First-principles data

## pristine Ru(0001), bis(ethylcyclopentadienyl)ruthenium adsorbed on a full inhibitor layer of acetone (bound by acetone → C3H5O* + ½ H2; 4.4 per nm²), 1.57 nm² cell
optB88-vdW//r2SCAN+rVV10 results
remark: not checked against measurements
molecular adsorption energy (negative if bound): -0.93 eV

## F-terminated amorphous HfO₂ (6.7 F nm⁻²), tetrakis(ethylmethylamido)hafnium adsorbed, 1.19 nm² cell
optB88-vdW//r2SCAN+rVV10 results
remark: not checked against measurements; crowded by its periodic images; one patch of a glass that a learned potential made; the slab has a lower form
molecular adsorption energy (negative if bound): -2.77 eV

## F-terminated amorphous SiO₂ (4.1 F nm⁻²), MoOCl4 adsorbed, 1.45 nm² cell
r2SCAN+rVV10 results
remark: not checked against measurements; one patch of a glass that a learned potential made; the slab has a lower form
molecular adsorption energy (negative if bound): -0.70 eV

## pristine W(110), tetrakis(dimethylamido)hafnium adsorbed on a full inhibitor layer of octylphosphonic acid (bound by OctPO3H2 → PC8H18O3* + ½ H2; 5.4 per nm²), 1.48 nm² cell
r2SCAN+rVV10 results
remark: not checked against measurements
molecular adsorption energy (negative if bound): -0.60 eV